We ran DFT-r2SCAN on Ti₄CuSnN₂ (P6̄m2) and found that its nearest neighbours (Ti–N) is 2.09 Å, its nearest neighbours (Ti–Cu) is 2.68 Å and its nearest neighbours (Ti–Sn) is 2.91 Å.
We ran DFT-r2SCAN on Sr₂Pd₆As (C2/m) and found that its nearest neighbours (Pd–As) is 2.49 Å and its nearest neighbours (Sr–Pd) is 3.00 Å.
We ran DFT-r2SCAN on Ba3MgGa2 (P21/c) and found that its nearest neighbours (Ga–Ga) is 2.61 Å, its nearest neighbours (Mg–Ga) is 2.79 Å and its nearest neighbours (Ba–Ga) is 3.31 Å.
When La5Ir2Pt (Cmcm) is calculated with DFT-r2SCAN, the nearest neighbours (La–Ir) is 2.79 Å and the nearest neighbours (La–Pt) is 2.93 Å.